First-principles data

In experiments on TlI (Cmcm), the electron affinity is 3 eV.
Task: estimate the SCAN result for the (001) facet of thallium iodide (TlI) (Fm-3m, #225) (t_film = 10.7 Å).
Answer: electron affinity 2.97 eV

Q: What does GW (G0W0@PBE) give for ordered AlSb0.5P0.5 (P-4m2, #115)?
A: The computed band gap is 1.14 eV.

Q: What does DFT-PBE give for PbSiGe2 (P-4m2, #115)?
A: The density of states within about 0.4 eV of the Fermi level is 0.137 states/eV per atom, the highest zone-centre vibration of the computed cell is 342.5 cm⁻¹ and the energy of mixing from SiGe and PbGe in the F-43m structure is 76.88 meV/atom.

Q: What does LAK give for luzonite-type In0.25Ga0.75P?
A: The computed band gap is 1.92 eV.

Q: What does DFT-PBEsol give for ordered Ga0.5Al0.5N(11-20) surface (R3m, #160) (t_film = 4.7 Å)?
A: The computed band gap is 1.38 eV.

Task: estimate the PBE+D3(BJ) result for ordered Mg0.25Cd0.25Zn0.5S(11-20) surface (P3m1, #156) (t_film = 9.8 Å) (remark: doubtful: it includes the strain energy of another functional's geometry).
Answer: surface energy 0.58 J/m²

Task: estimate the SevenNet-l3i5 (machine-learned potential) result for ordered TaAs0.5P0.5(010) surface (Imm2, #44) (t_film = 10.2 Å).
Answer: surface energy 2.11 J/m²

Task: estimate the PBE+D3(BJ) result for a two-dimensional structure of SnSSe (Cm, #8) (thickness 1 layer) (remark: doubtful).
Answer: electron effective mass 0.35 electron masses

Q: What does DFT-PBEsol give for Heusler AlMn2V(110) surface (t_film = 6.1 Å) (remark: doubtful)?
A: The density of states within about 0.2 eV of the Fermi level is 0.953 states/eV per atom, the spin polarisation near the Fermi level is -22.45 % and the largest spin moment on one atom is 2.340 μB.

Task: estimate the DFT-PBEsol result for ordered AlAs0.5Sb0.5 (Pmm2, #25).
Answer: lattice constant a 4.191 Å, lattice constant b 12.63 Å, lattice constant c 5.887 Å, density 4.008 g/cm³, mean distance to the nearest neighbour 2.526 Å and mean distance from As to its 4 nearest neighbours 2.495 Å

Task: estimate the PET-OMAD-S (machine-learned potential) result for a neutral titanium vacancy (V_Ti) in titanium palladium silicide (TiPdSi2) (Pmn2_1, #31) (32-atom supercell, elemental reference states).
Answer: formation energy 1.92 eV

Task: estimate the DFT-PBE result for the (110) facet of zirconium tantalum silicide (ZrTaSi4) (F222, #22) (t_film = 4.3 Å).
Answer: density of states within about 0.2 eV of the Fermi level 0.642 states/eV per atom

Task: estimate the PBEsol+U result for N substituting for O in ilmenite CdTiO3 (R-3) (16.7% N).
Answer: net spin moment of the cell 1 μB and largest spin moment on one atom 0.635 μB

Task: estimate the PET-OMAD-S (machine-learned potential) result for the (100) surface of InI (Cmcm) (9.5 Å film).
Answer: surface energy 0.17 J/m²

Q: What does DFT-PBE give for ordered Zr0.5Ti0.5Si (Pmc2_1, #26)?
A: The volume is 16.5 Å³ per atom.

Q: What does DFT-r2SCAN give for Hg substituting for Al in AlB2 (P6/mmm) (1 in 8)?
A: The substitution energy is 4.30 eV.